Calculated properties

formula  space group  functional  high-frequency dielectric constant ε∞ (r2SCAN)  experiment
wurtzite ZnS  P6_3mc, No. 186  DFT-r2SCAN  5.38  ZnS (phase not stated): electronic permittivity 5.2 (optical dielectric constant)